Simulation summary

Hg1201 (P4/mmm); DFT-r2SCAN; formation enthalpy -1.83 eV atom⁻¹
lanthanum copper oxide LaCu$_3$O$_6$ (I4$_1$/a); DFT-r2SCAN; formation enthalpy -1.40 eV atom⁻¹
Ga2RuO5 (P2/m); DFT-r2SCAN; formation enthalpy -1.72 eV atom⁻¹
Mg$_2$SiTe$_4$ (P-42c); r²SCAN+rVV10; formation enthalpy -0.51 eV atom⁻¹